V_O–F complex near the Si(001)/Si4O5N2 interface, 1.5 Å from interface 1 on the amorphous Si4O5N2 side
functional: DFT (r2SCAN)
remark: one site in one model; a metastable level in HSE06; the passivant doesn't stay bonded at the defect; its rebonding leaves an atom further out short of a bond; the same calculation in HSE06 missed its lab check
thermodynamic charge-state transition energy (+1/0) from the top of the silicon valence band: 0.75 eV
thermodynamic charge-state transition energy (0/-1) from the top of the silicon valence band: 0.23 eV

O vacancy near the interface of ZrO2 on SiO2 on Si(001), 0.4 Å into a-SiO2 from interface 3, where SiO2 meets ZrO2 (second interface), neighbours: 1 Si, 2 Zr
functional: DFT (r2SCAN)
remark: one site in one model; one charge is only metastable; the same calculation in HSE06 missed its lab check
thermodynamic charge-state transition energy (+2/0) from the top of the silicon valence band: -0.38 eV